We ran PBE0-D3(BJ)//ωB97X-D3(BJ) on gaseous RhF(NH2) (name: amidofluororhodium) (remark: not checked against measurements) and found that its anion vertical detachment energy is 2.03 eV. When the etch step (*O)2SiF2 + HF(g) + HF(g) → (*O)SiF3 + *OH + HF(g) (HF breaking the Si-O back bond, with a second HF as the proton's relay) on α-quartz SiO2(0001) at a coverage of 9.7 F nm⁻² (supercell cross-section 1.44 nm²) is calculated with HSE06-D3(BJ)//r2SCAN+rVV10 with a CCSD(T) cluster correction (remark: r2SCAN+rVV10 missed its lab check on barriers), the activation barrier (from the adsorbed state) is 1.26 eV, the transition-state energy (relative to the separated reactants) is 0.79 eV and the reverse barrier (from the adsorbed products) is 0.99 eV. When the P_Al defect in alpha-alumina (q = +2, without phonon-carrier scattering, orientational average) is calculated with PBEsol (partly with r2SCAN force constants) + T-matrix and Boltzmann transport (remark: the same calculation in r2SCAN missed its lab check on dopants that give free carriers; the defect's scattering is probably a little low), the threshold defect concentration (lowering the lattice thermal conductivity at 300 K by 10%) is 9.6e+19 cm⁻³. We ran ωB97M-V//ωB97X-D3(BJ) on gas-phase elimination of an atomic hydrogen anion from FeH2(CO)2⁻ to leave FeH(CO)2 (remark: not checked against measurements; unsure, as CCSD(T) disagrees; spin-contaminated; a ground state's spin is unsure) and found that its dissociation energy at 0 K is 3.16 eV. We ran HSE06 ΔSCF on r2SCAN geometries on a Zn atom (neighbours O at 1.90, 1.97, 1.99 and 2.20 Å; nearest metal Zn at 2.91 Å; 2.77 Å from the defect) at an O vacancy (charge +2; the missing O was bonded to 2 In and 1 Zn; nearest metals In at 2.0 Å, In at 2.1 Å, Zn at 2.8 Å, Zn at 3.3 Å and Zn at 3.5 Å) in amorphous In-Zn oxide (In:Zn = 1:1) (remark: not checked against measurements; a learned potential made the glass; without the cell's charged background, about 0.2 eV higher per unit of positive charge) and found that its core-level Zn 2p binding-energy shift (relative to its element's mean in the defect-free film) is 0.29 eV. We ran r2SCAN+rVV10 on Y adatom on free-standing 1H-WS2 monolayer with a WS_3 vacancy cut from the upper face, one W removed with three of its S neighbours (adatom arriving from the upper side, at its relaxed position, 77-atom periodic layer) and found that its highest filled level relative to the vacuum (on the atom's side) is -5.36 eV and its lowest empty level relative to the vacuum (on the atom's side) is -5.00 eV. We ran r2SCAN-D4/SMD//B3LYP-D4 on the aqueous reaction H2O + H16Si10 (SMILES [SiH2]1[SiH]2[SiH2][SiH]3[SiH2][SiH]1[SiH2][SiH]([SiH2]2)[SiH2]3) → H16OSi10 (SMILES O[SiH]1[SiH]2[SiH2][SiH]3[SiH2][SiH]([SiH2]2)[SiH2][SiH]1[SiH2]3) + H2 (1 M undissociated species in pure water, implicit solvent only) (remark: checked against only a few measurements) and found that its Gibbs energy of reaction at 25 °C is -48.2 kJ/mol. When interstitial O in a stack of amorphous ZrO2 between TiN(001) electrodes with 5.2 more O per nm² (1.7 Å from the electrode's outer plane at interface 2, 8.6×10¹³ per cm²) is calculated with GGA-PBEsol (remark: one site in one model; includes a wider rearrangement of the stack; only its sign was checked against measurements), the shift of the electron barrier (positive if the effective work function rises) is 0.19 eV.